HSE06 gives an Al_Hf center in ferroelectric orthorhombic HfO₂ (charge +1, spin 1, about C1 symmetry, nucleus: O with 1 Al at 1.95 Å and 2 Hf at 2.05 to 2.20 Å, 2.42 Å from the atom with the most spin) (remark: a lower, rearranged state exists; the electron may be partly the host's own) an isotropic ¹⁷O hyperfine coupling a of -15.3 MHz, an axial ¹⁷O hyperfine coupling b (A∥ = a + 2b) of -9.38 MHz, a quadrupole coupling eQVzz/h of ¹⁷O of -1.95 MHz, a field-gradient asymmetry η of 0.54, a net spin on the atom (in its Voronoi cell) of 0.154 electrons and a net s spin on the atom (in its PAW sphere) of 0.005 electrons. r2SCAN on HSE06 geometries gives a P_Al center in alpha-Al₂O₃ (space group No. 167) (charge -3, spin 1/2, about C1 symmetry, nucleus: O with 3 Al at 1.82 to 1.87 Å and 1 P at 1.87 Å, 1.87 Å from the atom with the most spin) (remark: this charge is never the stable one; in a test radical the isotropic part was over 25% off the all-electron value) an isotropic ¹⁷O hyperfine coupling a of -55.6 MHz and an axial ¹⁷O hyperfine coupling b (A∥ = a + 2b) of -11.6 MHz. HSE06 predicts that Se on O's site in α-quartz SiO2 (space group P3221) (charge +1, spin 1/2, about C1 symmetry, nucleus: O with 2 Si at 1.58 to 1.62 Å, 3.12 Å from the atom with the most spin) has an isotropic ¹⁷O hyperfine coupling a of -1.99 MHz, an axial ¹⁷O hyperfine coupling b (A∥ = a + 2b) of -3.99 MHz, a quadrupole coupling eQVzz/h of ¹⁷O of -5.32 MHz, a field-gradient asymmetry η of 0.29, a net spin on the atom (in its Voronoi cell) of 0.023 electrons and a net p spin on the atom (in its PAW sphere) of 0.018 electrons.